Computed values

Al2GaB2P5 (Cm) (+4.5% uniaxial strain along [010], other dimensions held) was studied in HSE06 hybrid DFT, where its calculated E_gap equals 1.49 eV.

Within WC, BiCuO4 (Cmmm) (-0.5% biaxial strain in the (001) plane) is found to have an electronic density of states near the Fermi level (within about 0.2 eV) of 0.398 states/eV per atom.

Within PET-OMat-S (machine-learned potential), Ca3La2 (R-3m) (remark: without LO-TO splitting) is found to have a highest phonon wavenumber at q = 0 (without LO–TO splitting) of 144 cm⁻¹.

HfIrLiSn (F-43m) was studied in AM05, where its elastic stiffness constant C44 equals 112.5 GPa, its Poisson's ratio (Hill) equals 0.275, its longitudinal sound speed in the polycrystalline material equals 4.624 km/s, its speed of sound (shear waves, polycrystal) equals 2.576 km/s and its elastic Debye temperature θD equals 337.1 K.

Within optB88-vdW, Al2ZnZr (P4/mmm) (in the unit cell of ZrAuAl2) is found to have a lowest zone-centre optic mode frequency (negative when imaginary) of 124.4 cm⁻¹.

Within HSE06 hybrid DFT, WC-type NNb (uniaxial strain ε = -1% along [11-20]) (remark: without LO-TO splitting) is found to have a highest phonon wavenumber at q = 0 (without LO–TO splitting) of 565 cm⁻¹.

Cs2F6MnV (Fm-3m) was studied in PBEsol+U (remark: without LO-TO splitting), where its highest phonon wavenumber at q = 0 (without LO–TO splitting) equals 448 cm⁻¹.

Ir3Li3Si2SnTi3 (Imm2) was studied in HSE06 hybrid DFT, where its calculated E_gap equals 1.83 eV.

Within DFT-LDA, ordered Zn0.5Hg0.5Se0.25Te0.75 (P3m1) is found to have a mean atomic volume of 29.1 Å³/atom.

Within DFT-LDA, BaSrCa2O2Te2 (P3m1) is found to have a ΔHf of -2.18 eV per atom.

Within HSE06 hybrid DFT, Co2Ta3W (Fmm2) (+0.75% biaxial strain parallel to (001)) is found to have a mean atomic volume of 15.0 Å³/atom.

GePTa (P4/nmm) was studied in RPA@r²SCAN, where its ΔHf equals -0.50 eV per atom.

Within GGA-PBEsol, NbO (Pm-3m) (remark: without LO-TO splitting) is found to have a highest phonon wavenumber at q = 0 (without LO–TO splitting) of 508 cm⁻¹.

Hf3PtS3Se5 (P3m1) (+1% biaxial strain parallel to (0001)) was studied in mTASK, where its calculated E_gap equals 1.03 eV.

CoSi2 (P4/mmm) was studied in HSE06 hybrid DFT, where its electronic density of states near the Fermi level (within about 0.2 eV) equals 0.228 states/eV per atom, its near-EF spin polarization equals -36.68 % and its highest spin moment of any atom equals 0.808 μB.

AsAu3Se4 (I-42m) was studied in GGA-PBEsol, where its mean atomic volume equals 25.1 Å³/atom.